First-principles data

Q: What does SevenNet-l3i5 (machine-learned potential) give for Sr2TiRuO6 in I4/m?
A: The atomic volume is 12.4 A^3/atom.

Task: estimate the PBE result for CaAgZn2 in Fm-3m.
Answer: atomic volume 18.9 A^3/atom